{"formula": "Sc + Rb system (two neutral atoms in free space)", "case": "state: lowest found, energy reference: free atoms", "xc": "scalar-relativistic ωB97M-V", "remark": "not checked against measurements", "interatomic potential at 0.6 Å [eV]": 792.7, "interatomic potential at 0.7 Å [eV]": 496.5, "interatomic potential at 0.8 Å [eV]": 320.1, "interatomic potential at 0.9 Å [eV]": 208.7, "interatomic potential at 1 Å [eV]": 137.9, "interatomic potential at 1.1 Å [eV]": 94.28}
{"formula": "gaseous SnS2⁻", "case": "doublet, anion of: tin disulfide", "xc": "ωB97X-D3(BJ)", "zero-point energy EZP [eV]": 0.060}
{"formula": "lutetium-doped HfO₂, monoclinic P21/c polymorph, 6.25% cation-site substitution, 1.56% of O sites vacant as compensation", "case": "fully relaxed, single Hf₃₀Lu₂O₆₃ SQS", "xc": "r2SCAN+rVV10", "remark": "not checked against measurements", "bulk modulus (Voigt–Reuss–Hill average) [GPa]": 192, "isotropic aggregate shear modulus, (GV + GR)/2 [GPa]": 100}
{"formula": "gas-phase ligand exchange Si(CH3)3(N(CH3)2) + AlCl3 → SiCl(CH3)3 + Al(N(CH3)2)Cl2", "xc": "transition-state theory with Eckart tunneling on PBE0-D3(BJ)//ωB97X-D3(BJ)", "remark": "not checked against measurements; overstated, as the saddle lies below the reactants; the pair may be trapped as a complex", "log10 rate constant (cm3 molecule-1 s-1, 100 °C, high-P limit)": -14.8, "log10 rate constant (cm3 molecule-1 s-1, 200 °C, high-P limit)": -15.2, "log10 rate constant (cm3 molecule-1 s-1, 300 °C, high-P limit)": -15.4, "log10 rate constant (cm3 molecule-1 s-1, 400 °C, high-P limit)": -15.5}
{"formula": "gaseous PtBr⁻", "case": "singlet, anion of: platinum monobromide", "xc": "ωB97X-D3(BJ)", "d(Pt–Br) [Å]": 2.334}
{"formula": "SnF4(001)", "case": "reaction Sn* + 4 F* + PMe3(g) → Sn vacancy + SnF4(PMe3)(g) at a top Sn atom (originally bonded to 6 F), 1.65 nm² cell", "xc": "HSE06-D3(BJ)//r2SCAN+rVV10", "remark": "not checked against measurements", "energy change of the overall reaction per etched atom [eV]": 2.53}
{"formula": "corundum (Al₂O₃)", "case": "N interstitial (Nᵢ), charge +2, spin 1/2, about C1 symmetry, nucleus: O with 1 N at 1.33 Å and 3 Al at 1.90 to 2.13 Å, 1.33 Å from the atom with the most spin", "xc": "HSE06 hybrid DFT", "remark": "a lower, rearranged state exists", "¹⁷O Fermi contact term [MHz]": -9.79, "anisotropic ¹⁷O hyperfine coupling constant b (A∥ = a + 2b) [MHz]": -20.8, "oxygen-17 quadrupole coupling constant (QCC) [MHz]": -11.3, "quadrupolar asymmetry parameter ηQ": 0.45, "Voronoi atomic spin population ρ [electrons]": 0.100, "net s-electron spin within the atom's projector augmented-wave sphere [electrons]": 0.001}
{"formula": "an O vacancy in amorphous In-Ga oxide (In:Ga = 3:1)", "case": "180-atom sample no. 6", "xc": "r2SCAN meta-GGA", "remark": "a learned potential made the glass; not checked against measurements; corrected for the glass's own relaxation", "long-range Em from the lowest-energy site in the +2 charge state [eV]": 1.25}
{"formula": "diamond cubic Si", "case": "N–Au defect pair (NSi–AuSi), charge -1, spin 1/2, about Cs symmetry, nucleus: Si with 4 Si at 2.31 to 2.36 Å, 3.83 Å from the atom with the most spin, mean of 2 alike", "xc": "HSE06 hybrid DFT", "remark": "the isotropic part lacks core polarization", "²⁹Si A-tensor principal component of least magnitude [MHz]": -16.6, "²⁹Si hyperfine parameter A2 (principal values ordered by magnitude) [MHz]": -16.7, "largest-magnitude principal value of the ²⁹Si hyperfine tensor [MHz]": -24.2}
{"formula": "InGaZnO4", "sg": "P2/m", "case": "N on O's site next to a vacancy of O, with its cations ordered, on the O site with 2 Ga + 2 Zn neighbours at a mean 1.99 Å and the O site with 2 Ga + 2 Zn neighbours at a mean 2.03 Å, net spin 1 μB at charge 0 and 0 μB at charge -1", "xc": "r2SCAN meta-GGA", "remark": "one charge is never the lowest (negative U); one charge would lose its carrier to a band; from an extrapolated curve; such barriers missed their lab check, and real ones can be far lower", "electron capture barrier from Marcus theory (initial charge state 0) [eV]": 0.24, "classical hole-capture energy barrier from the crossing of the configuration-coordinate curves, initial charge -1 [eV]": 0.30, "activation barrier for capture of a hole at charge -1, Marcus model [eV]": 0.28}
{"formula": "hydroxylated m-ZrO₂(1̄11) slab carrying 4.5 bridging OH per nm²", "case": "trimethoxy(propyl)silane adsorbed, 1.33 nm² periodic slab model", "xc": "ωB97M-V//r2SCAN+rVV10", "remark": "not checked against measurements; includes a rearrangement of the surface", "adsorption energy of the intact molecule, negative when bound [eV]": -2.33}
{"formula": "fluorinated w-ZnO(101̄0) (11.9 F/nm²)", "case": "reaction Zn(CH3CN)* + CH3CN(g) → Zn(CH3CN)2* at a top Zn atom (originally bonded to 4 F and 1 O), in-plane supercell area: 1.34 nm2", "xc": "r2SCAN+rVV10", "remark": "not checked against measurements; the surface is metastable, as it has a lower form", "ΔE_rxn for the ligand-uptake step [eV]": -1.04}
{"formula": "α-cristobalite SiO2(101) with 4.9 single silanols per nm²", "case": "C atom (bonded to 3 H and C) of intact adsorbed AlH3(NEtMe2), coverage 0.61 per nm²", "xc": "HSE06 ΔSCF on r2SCAN+rVV10 geometries", "remark": "not checked against measurements", "core-level C 1s binding-energy shift (relative to C bonded to 3 H and C in gaseous AlH3(NEtMe2)) [eV]": -0.61}
{"formula": "wurtzite AlN with Si on 6.25% of the cation sites and compensating vacancies on 2.08% of the cation sites", "case": "(0001) film at +1% biaxial strain, one quasi-random Al44Si3N48 cell", "xc": "DFT-LDA", "remark": "the same calculation in r2SCAN+rVV10 missed its lab check", "piezoelectric coupling coefficient kt^2 [%]": 10.7}
{"formula": "wurtzite-structure GaN with 41.7% of its cation sites occupied by Sc", "case": "(0001) film, -1% biaxial strain, one Ga₂₈Sc₂₀N₄₈ SQS", "xc": "r2SCAN+rVV10", "remark": "not checked against measurements", "piezoelectric coupling coefficient kt^2 [%]": 8.8}
{"formula": "a-HfO₂ slab with 6.7 surface OH per nm²", "case": "reaction O-H* + MoCl5 → O-MoCl4* + HCl at a full inhibitor layer of butanethiol (bound by BuSH + OH* → C4H9S* + H2O; 3.3 per nm²), 1.19 nm² periodic slab model", "xc": "optB88-vdW//r2SCAN+rVV10", "remark": "not checked against measurements; one patch of a glass that a learned potential made", "reaction energy including product desorption, relative to the separated reactants [eV]": 0.25}
{"formula": "clean (111)-oriented Cu₂O surface", "case": "Hf atom (in Cl3Hf; bonded to 3 Cl, and to 2 O of the surface) of the adsorbed product of the step HfCl4 → HfCl3* + Cl*, surface coverage 0.81 nm⁻²", "xc": "r2SCAN+rVV10", "remark": "another termination may be more stable; the surface is metastable, as it has a lower form; the product may have lower forms", "minimum Hf–Cl bond length [Å]": 2.35, "distance from Hf to its farthest bonded Cl neighbor [Å]": 2.59, "min. Hf-O bond length (to surface) [Å]": 1.92, "longest adsorbate–surface Hf–O bond [Å]": 1.99, "z coordinate relative to the highest non-hydrogen atom of the slab without adsorbate [Å]": 1.4}
{"formula": "ionizing collision of an electron with a free CH molecule yielding C + H⁺ + 2e", "xc": "PBE0-D3(BJ)//ωB97X-D3(BJ)", "remark": "not checked against measurements", "thermochemical threshold at 0 K [eV]": 17.05}
{"formula": "pristine molybdenum (110) substrate", "case": "surface Mo atom (bonded to 10 Mo, and to Cl of the adsorbate; level with the adsorbate-free surface's top heavy atom; one of 8 alike) beside reacted WCl5 (split into ClW (on Mo) and 4 × Cl (on Mo)), surface coverage 0.89 nm⁻²", "xc": "r2SCAN+rVV10", "remark": "other products may be lower", "shortest Mo–Mo bond length [Å]": 2.62, "length of the longest molybdenum–molybdenum bond [Å]": 3.16, "bond length between surface Mo and adsorbate Cl [Å]": 2.47}
{"formula": "CF₂ on the bare NiAl(110) surface", "case": "adsorbed without dissociation, 1.08/nm²", "xc": "r2SCAN+rVV10", "remark": "at best metastable, as a reacted form is lower in r2SCAN+rVV10", "surface preparation energy (distortion to the adsorption geometry) [eV]": 0.27, "deformation energy of the adsorbate [eV]": 0.01, "interaction term of the adsorption energy, with adsorbate and surface in their deformed geometries [eV]": -2.16, "ΔEc,nl on adsorption (nonlocal dispersion term) [eV]": -0.17, "adsorption ΔZPE [eV]": 0.07, "highest harmonic wavenumber of the adsorbate [cm-1]": 1174}
{"formula": "beta-Ga2O3", "sg": "C2/m", "case": "Mg on Ga's site next to interstitial Ga, charge +2, on the Ga site with 4 O at 1.84 to 1.87 Å and the Ga site with 6 O at 1.94 to 2.07 Å, atom: O with 3 Ga at 1.88 to 2.03 Å and 1 Mg at 1.98 Å, 2.0 Å from the defect", "xc": "r2SCAN ΔSCF", "remark": "such values missed their lab check", "O 1s binding energy shift with respect to the corresponding site in the pristine bulk [eV]": 0.74, "O 1s core-level shift with respect to the site-averaged pristine bulk value [eV]": 0.84, "O 1s BE shift due to initial-state effects, relative to the same lattice site in the pristine bulk [eV]": 0.54, "screening contribution to the O 1s binding-energy shift with respect to the corresponding site in the pristine crystal [eV]": 0.20}
{"formula": "C", "sg": "Fd-3m", "case": "vacancy of C, net spin 3 μB at charge -1 and 2 μB at charge -2", "xc": "HISS + one-dimensional multiphonon theory with HSE06 coupling", "remark": "from an extrapolated curve; other routes probably dominate; such values missed their lab check badly, and real capture can be far faster", "electron capture cross section by direct multiphonon emission at room temperature for the defect in charge state -1 [cm²]": 3.5e-22}
{"formula": "He + Mn system (two neutral atoms in free space)", "case": "lowest state identified, spin-unrestricted SCF", "xc": "scalar-relativistic r2SCAN", "net unpaired electron count at an internuclear distance of 0.25 Å": 3, "net unpaired electron count at an internuclear distance of 0.3 Å": 3, "net unpaired electron count at an internuclear distance of 0.8 Å": 3, "net unpaired electron count at an internuclear distance of 0.9 Å": 3, "net unpaired electron count at an internuclear distance of 1 Å": 3, "net unpaired electron count at an internuclear distance of 1.2 Å": 5}
{"formula": "Li + Re system (two neutral atoms in free space)", "case": "state: lowest found, energy reference: free atoms", "xc": "scalar-relativistic ωB97M-V", "remark": "not checked against measurements", "interatomic potential at 0.4 Å [eV]": 704.6, "interatomic potential at 0.45 Å [eV]": 505.1, "interatomic potential at 0.5 Å [eV]": 368.9, "interatomic potential at 0.6 Å [eV]": 207.4}
{"formula": "clean (110) surface of tungsten", "case": "reaction MoCl5 → MoCl5* (between the inhibitors) at a full inhibitor layer of iodoethane (bound by EtI → C2H4* + I* + ½ H2; 2.7 per nm²), at a gas pressure of 10 Pa, in a 1.48 nm² simulation cell", "xc": "transition-state theory on rev-vdW-DF2//r2SCAN+rVV10", "remark": "not checked against measurements; from a constrained structure, not a true saddle; the adsorbed precursor is ionized, so this holds only at about one per cell; the inhibitors move aside, over an unknown barrier; the top may be a constrained point on the way into the layer; with estimated vibrations", "Arrhenius activation energy of the surface reaction starting from the adsorbed state at 400 °C [eV]": 0.20, "log k (base 10, k in s⁻¹) for the surface reaction from the adsorbed state at 400 °C": 10.7, "log10 of the forward rate per site in s⁻¹ at 400 °C, ignoring the reverse reaction": 4.1}
{"formula": "cubic ZnSe", "case": "Sb on the Se site (SbSe)", "xc": "r2SCAN meta-GGA", "minimum Sb–Zn interatomic distance in charge state 0 [Å]": 2.51, "Δr(Sb) from the lattice site, q = 0 [Å]": 0.04}
{"formula": "D513 Cu2Al3(11-20) with 7.8 O atoms per nm², deposited at random and annealed", "case": "arithmetic mean, n = 2 samples, simulation cell 142 Å² in area", "xc": "r2SCAN meta-GGA", "mean Al-O nearest-neighbour distance for bonds between added atoms and the substrate [Å]": 1.76, "mean Cu-O nearest-neighbour distance for bonds between added atoms and the substrate [Å]": 2.08}
{"formula": "gas-phase reaction Ta(nBu)Cl4 → TaHCl4 + C4H8", "case": "C4H8: 1-butene", "xc": "transition-state theory on PBE0-D3(BJ)", "remark": "not checked against measurements; the saddle lies below the separated products", "log10[k∞(200 °C)/s⁻¹]": 2.3, "log10[k∞(300 °C)/s⁻¹]": 4.2, "log10[k∞(400 °C)/s⁻¹]": 5.6}
{"formula": "MeSH adsorbed on bare Ru(0001)", "case": "coverage 0.99 per nm², intact", "xc": "vdW-DF2", "remark": "at best metastable, as a reacted form is lower in r2SCAN+rVV10", "shortest interfacial S-Ru bond, adsorbate S to substrate Ru [Å]": 2.45}
{"formula": "the fcc Ir(111) / 4 atomic planes of rock-salt TiN(001) / fcc Ir(111) junction", "case": "listed from the bottom up, matched at 16:11:16 surface cells, strained by up to 2.4%, each crystal's close-packed rows turned from the last one's by 4° then 4°, the two leads aligned", "xc": "r2SCAN meta-GGA", "remark": "an idealized interface; a lower structure may exist", "d_int (lower Ir to TiN) [Å]": 1.93, "closest Ir-N approach between the lower Ir and the TiN [Å]": 2.00, "closest Ir-Ti approach between the lower Ir and the TiN [Å]": 2.66}
{"formula": "Si:Bi (Fd-3m, [Bi] = 7.7×10²⁰ cm⁻³, 1.56% of Si sites)", "case": "non-SOC calculation, ordered array of neutral impurities, host at its undoped r2SCAN lattice constants", "xc": "TASK on r2SCAN geometries", "remark": "not checked against measurements", "Fermi energy measured from the bottom of the conduction band in the dopant-free host with as many added electrons and a uniform neutralizing background [eV]": 0.248}
{"formula": "gaseous GeCl2(NEtMe)", "case": "name: dichloro(ethylmethylamido)germanium", "xc": "B2GP-PLYP-D3(BJ)//ωB97X-D3(BJ)", "remark": "not checked against measurements; the ion is at best metastable", "adiabatic IE [eV]": 7.22}